Formula & System & Method & Remark & Result \\
\hline
reaction Ir(C2H4)2(Cp)* → Ir(C2H4)2* + (Cp)* on Ir(111) precovered with 3.7 NH per nm² & simulation cell of 1.61 nm² in the surface plane & harmonic transition-state theory on optB88-vdW//rev-vdW-DF2 & the same calculation in rev-vdW-DF2 missed its lab check on clean surfaces' barriers; the layer has a lower arrangement that the search missed; the search may have missed a lower arrangement of the layer; a lower path, on which other bonds change too, may exist; the saddle is mainly another motion than the bond's breaking; may be too fast, as any rise to the separated fragments isn't counted & log10 of the forward rate constant in s⁻¹ (200 °C) -3.9; log10 of the forward rate constant in s⁻¹ (300 °C) -1.0; log10 of the forward rate constant in s⁻¹ (400 °C) 1.0; log10 of the reaction probability per collision from the gas (300 °C, if the layer doesn't block it) -9.5 \\
reaction Ru(C6H6)(chd)* + O* → Ru(chd)* + cyclo[CH(O)CHCHCHCHCH]* on Ru(10-15) & chd: 1,3-cyclohexadiene & harmonic transition-state theory on rev-vdW-DF2 & this method missed its lab check on barriers; an adsorbate's ring lies on the surface, and has nearly left its metal; an earlier saddle may be higher & log10 of the forward rate constant in s⁻¹ (200 °C, per site at unit coverages) -11.4; log10 of the forward rate constant in s⁻¹ (300 °C, per site at unit coverages) -7.1; log10 of the forward rate constant in s⁻¹ (400 °C, per site at unit coverages) -4.1 \\